1. Ge1 Si2 Ti5 [I4/mcm]: SevenNet-0 (machine-learned potential) (remark: without LO-TO splitting) highest zone-center phonon 422 cm⁻¹
2. ordered MnAl0.5Ga0.5 [P4/mmm]: PET-OMat-S (machine-learned potential) (remark: without LO-TO splitting) highest zone-center phonon 342 cm⁻¹
3. In2 S8 Zn5 [I-4m2]: DFT-PBEsol (remark: without LO-TO splitting) highest zone-center phonon 337 cm⁻¹
4. Zn3Se2Te [P3m1]: SevenNet-0 (machine-learned potential) (remark: without LO-TO splitting) highest zone-center phonon 203 cm⁻¹
5. ordered Cd0.5Zn0.5Pd [Fm-3m]: DFT-PBEsol (remark: without LO-TO splitting) highest zone-center phonon 188 cm⁻¹
6. ordered GaTe0.5Se0.5 [P-6m2]: HSE06+D3 (remark: without LO-TO splitting) highest zone-center phonon 300 cm⁻¹
7. Hg1 S1 Se1 Zn1 [P63mc]: PET-OMat-S (machine-learned potential) (remark: without LO-TO splitting) highest zone-center phonon 304 cm⁻¹
8. Mg1 Pb3 Sn2 Te6 [P3m1]: vdW-DF2 (remark: without LO-TO splitting) highest zone-center phonon 173 cm⁻¹
9. ordered Ta3W0.5Mo0.5 [I4/mmm]: PET-OMAD-S (machine-learned potential) (remark: without LO-TO splitting) highest zone-center phonon 209 cm⁻¹
10. MgSn3N [Pm-3m]: DFT-PBEsol (remark: without LO-TO splitting) highest zone-center phonon 148 cm⁻¹
11. Ag8 Co1 [I4/mmm]: DFT-PBEsol (remark: not the ground state; without LO-TO splitting) highest zone-center phonon 173 cm⁻¹
12. Ir2 Ni1 Sn1 [P4/mmm]: HISS (remark: without LO-TO splitting) highest zone-center phonon 244 cm⁻¹